When a Ge dangling bond (backed by three Ge) with added F near the interface of nitrided GeO2 on Ge(001) (at a depth of 0.9 Å in the Ge from interface 1) is calculated with HSE (remark: one site in one model; shallow levels aren't counted; a lower structure may be missing), the equilibrium charge state for any Fermi level position in the Ge gap is 0.00 e. When a Ge dangling bond (backed by two Ge and one O) with P in place of the Ge near the interface of SiO2 on Ge(001) (0.6 Å into the Ge from interface 1) is calculated with HSE (remark: one site in one model; shallow levels aren't counted), the equilibrium charge state for any Fermi level position in the Ge gap is 0.00 e.